Q: What does RPBE//r2SCAN+rVV10 give for the reaction NH2* → NH* + H* (ligand's decomposition on a metal; following NH3 → NH2* + H) on bare Ru(0001) (1.01 nm² cell) (remark: not checked against measurements)?
A: The reaction energy is -0.50 eV.

Task: estimate the transition-state theory on optB88-vdW//r2SCAN+rVV10 result for the reaction O-H* + Ru(EtCp)2 → O-Ru(EtCp)* + EtCpH (Ru(EtCp)2 = bis(ethylcyclopentadienyl)ruthenium) at a full inhibitor layer of bis(dimethylamino)dimethylsilane (bound by SiMe2(NMe2)2 + H* → SiC4H12N* + C2H7N; 2.0 per nm²) on amorphous TiO2 with 4.1 OH per nm² (1.46 nm² cell, gas at 10 Pa) (remark: not checked against measurements; no saddle was found; one patch of a glass that a learned potential made; the products lie above the transition state; with estimated vibrations).
Answer: log10 of the site-normalised net rate (s⁻¹) at 150 °C, parallel reactions not considered -15.4, log10 of the site-normalised net rate (s⁻¹) at 250 °C, parallel reactions not considered -11.8 and log10 of the site-normalised net rate (s⁻¹) at 350 °C, parallel reactions not considered -9.4

Q: What does HSE06 on r2SCAN+rVV10 geometries give for a slab model of the orthorhombic Pca21 HfO2 (001) surface (free-standing, 6 cation layers) (polar along c, unpassivated, lateral cell optimized, areas and face polarities as cut) (remark: not checked against measurements)?
A: The energy of the uncleaved crystal above the bulk monoclinic phase (space group P21/c) is 72.4 meV per cation.

Task: estimate the LAK on r2SCAN geometries result for an O atom (bonded to 2 Ga and 1 Zn; to 1 In, 2 Ga and 1 Zn without the defect; 2.48 Å from the defect) at an O vacancy holding two H (charge 0; as two H on metals; the missing O was bonded to 2 In and 1 Ga; nearest metals In at 1.8 Å, Ga at 1.8 Å, In at 2.3 Å, Ga at 3.1 Å and Ga at 3.2 Å) in amorphous phase of In-Ga-Zn-O with 1:3:2 cation stoichiometry (remark: such values missed their lab check; a learned potential made the glass).
Answer: C_Q(¹⁷O) 4.01 MHz

Q: What does HSE give for Cu on Zn's site next to N on O's site in wurtzite ZnO in P63mc (charge +2, spin 1, about Cs symmetry, nucleus: O with 4 Zn at 1.94 to 1.97 Å, 2.89 Å from the atom with the most spin, mean of 2 alike)?
A: The a_iso(¹⁷O) is -1.81 MHz, the uniaxial hyperfine constant b of the oxygen-17 nucleus (A∥ = a + 2b) is -1.12 MHz, the C_Q(¹⁷O) is 0.65 MHz, the asymmetry parameter η is 0.63, the spin-up minus spin-down electron count in the atom's Voronoi cell is 0.011 electrons and the integrated s spin density inside the atomic PAW sphere is 0.001 electrons.

Q: What does LAK on r2SCAN geometries give for an O atom (bonded to 2 In and 2 Zn; 2.60 Å from the defect) at interstitial H (charge -1; as a hydroxyl; nearest metals Ga at 2.3 Å, In at 2.8 Å, In at 2.9 Å, In at 3.2 Å and In at 3.3 Å) in amorphous InGaZnO4 (remark: such values missed their lab check; a learned potential made the glass; it may ionize in a larger cell; metals trap two of the electrons, and in HSE06 such forms are almost never as stable as charge +1)?
A: The C_Q(¹⁷O) is -1.23 MHz.

Task: estimate the r²SCAN result for the O vacancy in wurtzite beryllium oxide (q = 0) (remark: leaves out electrons in basins with no nucleus).
Answer: mean QTAIM charge q(Be) of 4 atoms 1.6 Å from the centre of the defect 1.63 e, mean QTAIM charge q(O) of 12 atoms 2.7 Å from the centre of the defect -1.74 e and Be Bader charge (one atom, 2.7 Å from the defect center) 1.72 e

Q: What does optB88-vdW//PBE0-D3(BJ) give for the gas-phase reaction Pt(acac)2 → Pt(acac)(CH3) + CH3C(O)CHCO (acac: acetylacetonate) (remark: the same calculation in ωB97M-V missed its lab check on main-group barriers; the saddle lies below the separated products; a bond opens before this saddle, over an unknown barrier)?
A: The activation enthalpy of an individual reaction step at 298 K is 169.0 kJ/mol.

Task: estimate the r²SCAN result for interstitial H in amorphous In-Ga-Zn oxide (In:Ga:Zn = 2:1:2) (charge -1, with H bonded to In at 1.86 Å, In at 1.96 Å, and 2.63 Å from the nearest O) (remark: a learned potential made the glass; this method's wavenumbers just missed their lab check).
Answer: harmonic ν_max of H 1528 cm^-1 and Bader charge of the hydrogen atom -0.45 e

Task: estimate the transition-state theory on r2SCAN+rVV10 result for isolated Ru_ad on Cu(110) (biaxial tension, ε = 1.5%) (remark: not checked against measurements; the adatom is metastable, as it's lower once it enters or rearranges the surface).
Answer: rate constant k_hop(25 °C) per path, second easiest direction 1.8e-19 s⁻¹, rate constant k_hop(100 °C) per path, second easiest direction 3.6e-13 s⁻¹, rate constant k_hop(250 °C) per path, second easiest direction 5.4e-06 s⁻¹ and rate constant k_hop(400 °C) per path, second easiest direction 0.051 s⁻¹

Q: What does HSE give for Rh on a lattice site in cubic diamond (carbon) (most stable configuration of each charge state)?
A: The Fermi level above E_V at which the stable charge state changes between +1 and 0, for a hydrostatic volume change of -1.5% is 2.908 eV, the Fermi level above E_V at which the stable charge state changes between +1 and 0, for a hydrostatic volume change of +1.5% is 2.860 eV, the thermodynamic transition level +1/0 above the valence band edge for -2% biaxial strain on (001), in the most stable defect orientation is 2.737 eV, the thermodynamic transition level +1/0 above the valence band edge for +2% biaxial strain on (001), in the most stable defect orientation is 2.479 eV, the (+1/0) charge transition level above the VBM at -1% strain under uniaxial stress along [110], most favorable defect orientation is 2.801 eV and the (+1/0) charge transition level above the VBM at +1% strain under uniaxial stress along [110], most favorable defect orientation is 2.731 eV.

Q: What does r2SCAN+rVV10 give for the reaction Si-H* + PH3 → Si-PH2* + H2 on dimerized Si(100)-(2×1) surface saturated with one H atom per dimer atom (surface cell area 1.18 nm²) (remark: this method missed its lab check on barriers)?
A: The activation barrier relative to the adsorbed state is 2.12 eV and the E_TS relative to the separated reactants is 1.92 eV.